Simulation summary

Si(001)/SiO$_{2}$ interface, model 2, Si dangling bond (backed by three Si, a centre of the Pb family) near the interface, 1.2 Å into the Si from interface 2, total charge 0, reaction: Si-H + H′2 → Si-H′ + HH′ by r2SCAN + transition-state theory with a kT/h prefactor (remark: one path at one site in one model; the same calculation in HSE06 missed its lab check) => decadic logarithm of the ZPVE-corrected rate constant of the reverse reaction in s⁻¹ at 125 °C -17.9, decadic logarithm of the ZPVE-corrected rate constant of the reverse reaction in s⁻¹ at 400 °C -5.1
SiO2 on Si0.75Ge0.25(001) strained to Si, Si dangling bond (backed by two Si and one Ge, a centre of the Pb family) near the interface, 0.9 Å into the Si0.75Ge0.25 from interface 1, total charge 0, reaction: Si-H + H2O → Si-OH + H2 by r2SCAN + transition-state theory with a kT/h prefactor (remark: one path at one site in one model; an end point may not be fully relaxed; not checked against measurements) => decadic logarithm of the ZPVE-corrected rate constant of the reverse reaction in s⁻¹ at 125 °C -9.7, decadic logarithm of the ZPVE-corrected rate constant of the reverse reaction in s⁻¹ at 400 °C -0.2
an O vacancy near the interface of HfO2/SiO2 on Si0.75Ge0.25(001) strained to Si, 2.6 Å into the amorphous SiO2 from interface 1, the upper (001) face of Si0.75Ge0.25 against SiO2, total charge 0, reaction: among the atoms of Si-Si + H2, a step that breaks H-H and forms Hf-O, Si-H and Si-H by RPBE + transition-state theory with a kT/h prefactor (remark: one path at one site in one model; a more direct path may be much lower; not checked against measurements) => decadic logarithm of the ZPVE-corrected rate constant of the reverse reaction in s⁻¹ at 125 °C -31.4, decadic logarithm of the ZPVE-corrected rate constant of the reverse reaction in s⁻¹ at 400 °C -13.1
a Ge dangling bond (backed by three Ge) near the interface of GeO2 on Ge(001), 1.5 Å into the Ge from interface 2, total charge 0, reaction: Ge• + HF → Ge-F + H by r2SCAN+rVV10 + transition-state theory with a kT/h prefactor (remark: one path at one site in one model; the released atom ends up bonded, not free; more than one step, with one saddle converged; not checked against measurements) => decadic logarithm of the ZPVE-corrected rate constant of the reverse reaction in s⁻¹ at 125 °C 5.2, decadic logarithm of the ZPVE-corrected rate constant of the reverse reaction in s⁻¹ at 400 °C 8.6
a regular O atom near the interface of amorphous HfO2 on amorphous In3GaZn2O8, 1.7 Å into the amorphous In3GaZn2O8 from interface 1, total charge +1, reaction: O-H → H on another O, sought towards the channel's middle by HISS + transition-state theory with a kT/h prefactor (remark: one path at one site in one model; the products have a lower arrangement; not checked against measurements) => decadic logarithm of the ZPVE-corrected rate constant of the reverse reaction in s⁻¹ at 125 °C 8.0, decadic logarithm of the ZPVE-corrected rate constant of the reverse reaction in s⁻¹ at 400 °C 10.3
a regular Zn-O bond near the interface of amorphous HfO2 on amorphous InGaZn4O7, 0.2 Å into the amorphous HfO2 from interface 1, total charge 0, reaction: Zn-O + H2 → Zn-H + H-O by r2SCAN + transition-state theory with a kT/h prefactor (remark: one path at one site in one model; an end point may not be fully relaxed; not checked against measurements) => decadic logarithm of the ZPVE-corrected rate constant of the reverse reaction in s⁻¹ at 125 °C 1.5, decadic logarithm of the ZPVE-corrected rate constant of the reverse reaction in s⁻¹ at 400 °C 6.4
a Ga dangling bond (backed by two As and one O) near the interface of Al2O3 on Ga-terminated GaAs(001), 0.8 Å into the GaAs from interface 1, the upper cation-terminated (001) face of GaAs against Al2O3, total charge 0, reaction: Ga• + H2O → Ga-OH + H by r2SCAN + transition-state theory with a kT/h prefactor (remark: one path at one site in one model; the released atom ends up bonded, not free; an end point may not be fully relaxed; the products have a lower arrangement; not checked against measurements) => decadic logarithm of the ZPVE-corrected rate constant of the reverse reaction in s⁻¹ at 125 °C 8.2, decadic logarithm of the ZPVE-corrected rate constant of the reverse reaction in s⁻¹ at 400 °C 10.4
Ge dangling-bond defect of the Ge_2O≡Ge type near the interface of Al$_{2}$O$_{3}$ on Ge(001), 0.3 Å into the Ge from interface 2, the lower (001) face of Ge against Al2O3, total charge 0, reaction: Ge• + H2 → Ge-H + H by LC-ωPBE + transition-state theory with a kT/h prefactor (remark: one path at one site in one model; the released atom ends up bonded, not free; an end point may not be fully relaxed; more than one step, with one saddle converged; not checked against measurements) => decadic logarithm of the ZPVE-corrected rate constant of the reverse reaction in s⁻¹ at 125 °C 0.5, decadic logarithm of the ZPVE-corrected rate constant of the reverse reaction in s⁻¹ at 400 °C 5.8